Computed values

| Formula | System | Theory | Remark | Result |
|---|---|---|---|---|
| β-Si3N4 (0001) with surface densities of 6.0 nm⁻² for NH2 and 6.0 nm⁻² for NH | Zr atom (in Cl2H2NZr; bonded to N and 2 Cl, and to 4 N of the surface) of the adsorbed product of the step N-ZrCl3* + NH3 → N-ZrCl2(NH2)* + HCl (earlier: ZrCl4 binds at N-H and loses Cl as HCl), areal coverage of 0.67 per square nanometer | PBEsol ΔSCF on r²SCAN+rVV10 geometries | its lab check passed, but had no case like this; its calibration, in a metal, may not carry over; the product may have lower forms; less sure for a transition metal in a compound | Zr 3d5/2 core-level binding energy (CLBE, from the surface's pre-adsorption vacuum level, aligned to one measured peak) 184.57 eV |
| bare (0001) surface of α-Al2O3 | Zr atom (bonded to 4 N, and to 3 O of the surface) of intact adsorbed Zr(NMe2)4, areal coverage of 0.73 per square nanometer | r²SCAN ΔSCF on r²SCAN+rVV10 geometries | its lab check passed, but had no case like this; its calibration, in a metal, may not carry over; less sure for a transition metal in a compound | Zr 3d5/2 core-level binding energy (CLBE, from the surface's pre-adsorption vacuum level, aligned to one measured peak) 186.98 eV |
| pristine am-InGaZnO4 surface | Zr atom (bonded to 4 N, and to 2 O of the surface) of intact adsorbed Zr(NMe2)4, areal coverage of 0.86 per square nanometer | PBEsol ΔSCF on r²SCAN+rVV10 geometries | its lab check passed, but had no case like this; one small patch, and a learned potential made the glass; partly dissociated, with a bond stretched by over 18%; its calibration, in a metal, may not carry over; less sure for a transition metal in a compound | Zr 3d5/2 core-level binding energy (CLBE, from the surface's pre-adsorption vacuum level, aligned to one measured peak) 187.01 eV |
| clean monoclinic ZrO2(-111) surface | surface Zr atom (bonded to 6 O, and to N of the adsorbate; 1.1 Å below the adsorbate-free surface's top heavy atom) beside intact adsorbed aniline, areal coverage of 0.75 per square nanometer | r²SCAN ΔSCF on r²SCAN+rVV10 geometries | its lab check passed, but had no case like this; its calibration, in a metal, may not carry over; less sure for a transition metal in a compound | Zr 3d5/2 core-level binding energy (CLBE, from the surface's pre-adsorption vacuum level, aligned to one measured peak) 186.82 eV |
| Si(100)-(2×1), with one OH and one H on each dimer, and every OH on the same side of the row | Zr atom (bonded to 4 N, and to O of the surface) of intact adsorbed Zr(NMe2)4, coverage 0.85 per nm² | PBEsol ΔSCF on r²SCAN+rVV10 geometries | its lab check passed, but had no case like this; its calibration, in a metal, may not carry over; at best metastable, as a reacted form is lower; less sure for a transition metal in a compound | Zr 3d5/2 core-level binding energy (CLBE, from the surface's pre-adsorption vacuum level, aligned to one measured peak) 184.42 eV |
| SiO2(101) (α-cristobalite, single SiOH: 4.9 nm⁻²) | Zr atom (in C6H18N3Zr; bonded to 3 N, and to 2 O of the surface) of the adsorbed product of the step O-H* + Zr(NMe2)4 → O-Zr(NMe2)3* + HNMe2, areal coverage of 0.61 per square nanometer | HSE06 ΔSCF on r²SCAN+rVV10 geometries | its lab check passed, but had no case like this; its calibration, in a metal, may not carry over; the product may have lower forms; less sure for a transition metal in a compound | Zr 3d5/2 core-level binding energy (CLBE, from the surface's pre-adsorption vacuum level, aligned to one measured peak) 186.18 eV |
| adsorbate-free Ir (111) facet | Zr atom (bonded to 4 N, and to 2 Ir of the surface) of intact adsorbed Zr(NMe2)4, areal coverage of 0.98 per square nanometer | PBEsol ΔSCF on r²SCAN+rVV10 geometries | its lab check passed, but had no case like this; its calibration, in a metal, may not carry over; less sure for a transition metal in a compound | Zr 3d5/2 core-level binding energy relative to EF (calibrated against one experimental peak) 179.82 eV |
| NH2-terminated AlN(0001) with NH3 replacing NH2 on one in four of the top Al atoms | Zr atom (bonded to 4 Cl, and to 3 N of the surface) of intact adsorbed ZrCl4, areal coverage of 1.00 per square nanometer | r²SCAN ΔSCF on r²SCAN+rVV10 geometries | its lab check passed, but had no case like this; the slab has an unscreened polarization field; the slab's own field lowers the top's lines by roughly 0.55 eV against the substrate's; its calibration, in a metal, may not carry over; less sure for a transition metal in a compound | Zr 3d5/2 core-level binding energy (CLBE, from the surface's pre-adsorption vacuum level, aligned to one measured peak) 185.45 eV |
| gaseous tetramethoxozirconium (Zr(OMe)4) | Zr atom (bonded to 4 O), single molecule in vacuum | RPBE ΔSCF on r²SCAN+rVV10 geometries | its lab check passed, but lacked some of these elements; its calibration, in a metal, may not carry over; less sure for a transition metal in a compound | zirconium 3d5/2 ionisation energy referred to the vacuum level and calibrated against one measured line 186.65 eV |
| bare MgO(100) | Zr atom (bonded to 4 N, and to O of the surface) of intact adsorbed Zr(NEtMe)4, coverage 0.71 per nm² | r²SCAN ΔSCF on r²SCAN+rVV10 geometries | its lab check passed, but had no case like this; its calibration, in a metal, may not carry over; less sure for a transition metal in a compound | Zr 3d5/2 core-level binding energy (CLBE, from the surface's pre-adsorption vacuum level, aligned to one measured peak) 185.18 eV |